DFT results

GGA-PBEsol predicts that Ba2PtIrO6 [P-3m1] has a V/N of 14.9 Å³/atom.
r²SCAN+rVV10 gives PtSiS [Pbca] a V/N of 16.5 Å³/atom.
r²SCAN predicts that FePd2 [I4/mmm] has a ρ of 10.50 g/cc, a signed distance to the hull of all other phases (positive above) of -8 meV/atom, an atomization energy per atom of 4.44 eV/atom and a DOS at the Fermi level of 0.58 per eV per atom.
GGA-PBEsol predicts that PdBe2 [R-3m] has a compression modulus of 175 GPa.
r²SCAN+U gives MgMoO4 [P21/m] (temperature: 300) a largest eigenvalue of κ_lat (r2SCAN+U, phonon BTE, T = 300 K) of 2.84 W/m-K, a r2SCAN+U BTE mean phonon thermal conductivity at 300 K neglecting phonon-isotope scattering of 2.27 W/m-K, a four-phonon scattering fraction for heat-carrying modes at 300 K from the Boltzmann transport equation with r2SCAN+U of 14.3 %, a phonon mean free path at 50% cumulative lattice thermal conductivity at 300 K (BTE, r2SCAN+U) of 19.6 nm, an a-axis lattice thermal conductivity κ_lat at 300 K (r2SCAN+U, phonon BTE) of 2.84 W/m-K and a κ_lat,b (300 K, BTE, r²SCAN+U) of 2.08 W/m-K.
phonons alone in r²SCAN, at 300 K predicts that SrCuZnAl3 [P-6m2] has an electron mean free path λ at 300 K (r2SCAN) of 15.4 nm.
r²SCAN gives AlHf4N3 [P63/mmc] a ΔEf of -1.54 eV/atom.
r²SCAN predicts that GdIn3O6 [Ia-3] (remark: the magnetic order is undecided) has a maximum atomic magnetic moment μ_max of 6.85 μ_B, a saturation magnetization of 0.59 T and an energy gain of the FM state over the most stable alternative spin configuration of 0.0 meV per magnetic atom.
r²SCAN predicts that PdBe4B [R3m] has a total magnetic moment per atom of 0.00 μB per atom.
GGA-PBEsol gives Sc4TaNb3O16 [Pmm2] an εs of 74.0.
r²SCAN+rVV10 gives the (0001) face of K2Ba6Cd7Sn9Ge30 [R3] (remark: may be polar) a surface energy γ of 0.77 J m⁻².
r²SCAN+rVV10 predicts that the (11-1) face of LiGe2Br5 [Cm] has a surface energy γ of 0.20 J m⁻².
G0W0 from r²SCAN (with r²SCAN's spin-orbit coupling added) gives ScSb(BO3)2 [R-3] a computed minimum direct band gap (G0W0+SOC) of 5.21 eV and a computed G0W0+SOC direct–fundamental gap difference of 0.13 eV.
GGA-PBEsol gives the (110) face of BeAlCrSe4 [Imma] (remark: may be polar) a surface energy γ of 0.63 J m⁻².
HSE predicts that Ni11Ge2O16 [P-1] (temperature: 300) has a relative contribution of four-phonon processes to the scattering of heat-carrying modes at 300 K, from the Boltzmann transport equation with HSE06 of 2.7 % and a phonon mean free path at 50% cumulative lattice thermal conductivity at 300 K (BTE, HSE06) of 76.4 nm.
r²SCAN gives the (0001) face of GdFeNi4 [P6/mmm] a surface energy γ of 2.13 J m⁻².
r²SCAN gives Li2AcAlS4 [I-42m] a ΔEf of -1.82 eV/atom.
G0W0 from r²SCAN predicts that Ag2Te5 [R-3m] (start: r²SCAN) has an excited-electron lifetime at 2 eV from one-shot GW of 3.0 fs, an electron inelastic mean free path λ at 2 eV in the G0W0 approximation of 1.2 nm, a τh at 2 eV (G₀W₀) of 5.3 fs, an inelastic mean free path (IMFP) of 2 eV holes from G₀W₀ of 4.1 nm and an electron inelastic mean free path λ at 5 eV in the G0W0 approximation of 1.6 nm.
r²SCAN+rVV10 predicts that ScTiN2 [R-3m] has a total magnetic moment per atom of 0.00 μB per atom.
HSE predicts that zincblende SnC has a computed Eg^dir of 1.64 eV, a computed band gap including spin-orbit coupling of 1.62 eV, a ρ of 6.83 g/cc and a signed distance to the hull of all other phases (positive above) of 804 meV/atom.
r²SCAN gives the (110) face of PbLa10S16 [P-4] an ionization potential (IP) of 4.98 eV.
r²SCAN gives Lu3SiSe2 [Immm] a ΔEf of -1.59 eV/atom.
DD-RSH-CAM with spin-orbit coupling predicts that TiGeCl6 [R3] has a computed band gap of 3.43 eV.
r²SCAN predicts that PaBeCSb [P4/nmm] has a total magnetic moment per atom of 0.00 μB per atom.
rev-vdW-DF2 gives AlSi7P2 [P-3m1] a V/N of 20.5 Å³/atom.
isotropic Eliashberg theory in r²SCAN gives Sc8O5N [Pmmm] (spin-orbit: if heavy) an isotropic Eliashberg Tc (r2SCAN, SOC-corrected where applicable) of 1.2 K.
HSE gives MgGaAlSiN4 [I-4] a computed Eg^dir of 4.67 eV and a computed band gap including spin-orbit coupling of 4.50 eV.
Boltzmann equation in PET-MAD, on a structure that the potential relaxed and DFT didn't predicts that AuSbTe [C2/c] (temperature: 300) has a mean phonon thermal conductivity κph at 300 K from the Peierls-Boltzmann equation with a learned interatomic potential of 1.44 W/m-K, a κph at 300 K along the most thermally conductive direction, from the BTE using a machine learning potential (MLP) of 2.15 W/m-K, a lattice thermal conductivity along the least conductive direction at 300 K (BTE, machine-learned potential) of 0.62 W/m-K, a max-to-min anisotropy ratio of the phonon thermal conductivity at 300 K from BTE calculations with a machine-learned force field of 3.45, an isotropic average of κl at 300 K in the absence of isotopic disorder (MLFF-based Boltzmann transport calculation) of 1.44 W/m-K and a mode-averaged relative phonon linewidth ⟨Γ/ω⟩ (MLFF + BTE, 300 K) of 1.63 %.
G0W0 from r²SCAN gives ZnGa4Sb4Te [P1] (start: r²SCAN, carriers: electrons) an electron effective mass m* from single-shot GW along the axis of smallest mass of 0.05 m₀, an electron effective mass m* from one-shot GW along the axis of largest mass of 0.06 m₀, an assured DOS mass md* for electrons from G₀W₀ of 0.05 m₀, a G0W0 Fermi surface complexity factor for electrons of 0.9 and an assured n-type complexity factor calculated with G0W0 of 0.9.
r²SCAN predicts that Co4PtGa5 [R-3m] has a modulus of rigidity of 66 GPa and a Young's modulus of 175 GPa.
HSE predicts that LaScP2O2N4 [C2/c] has a computed Eg^dir of 4.80 eV, a computed band gap including spin-orbit coupling of 4.66 eV, a ρ of 4.67 g/cc and a signed distance to the hull of all other phases (positive above) of 25 meV/atom.
r²SCAN+rVV10 predicts that BPH4 [Pmma] has a ρ of 1.27 g/cc, a signed distance to the hull of all other phases (positive above) of -3 meV/atom and an atomization energy per atom of 3.37 eV/atom.